DFT results

[r²SCAN] orthorhombic Au4Cd3Zn (space group Pmma, orthorhombic): incompressibility = 111 GPa
[r²SCAN+rVV10] Mg3ZnO2(NO3)(OH)3 (space group P21): incompressibility = 64 GPa
[r²SCAN] orthorhombic ScCoB2 (space group Cmcm, orthorhombic): incompressibility = 214 GPa
[r²SCAN] tetragonal LiBe2BS4 (space group I-4, tetragonal): incompressibility = 89 GPa
[r²SCAN+rVV10] cubic MgMoOs2 (space group Fm-3m, cubic): incompressibility = 270 GPa
[r²SCAN+rVV10] monoclinic BiSnSe3 (space group P2_1/m, monoclinic): incompressibility = 36 GPa
[r²SCAN+rVV10] cubic SbNOF6 (space group I2_13, cubic): incompressibility = 26 GPa
[r²SCAN] orthorhombic Sc2GeS5 (space group Imm2, orthorhombic): incompressibility = 53 GPa
[r²SCAN+U] FeMoO3 (space group C2/m): incompressibility = 159 GPa
[r²SCAN] GeSi4S6 (space group F-43m): incompressibility = 38 GPa
[r²SCAN] hexagonal TaC (space group P6_3/mmc, hexagonal): incompressibility = 339 GPa [experiment: TaC (Fm-3m): bulk modulus = 330 GPa (298 K, isothermal)]
[r²SCAN] cubic Sc3Ru4In (space group Im-3m, cubic): incompressibility = 159 GPa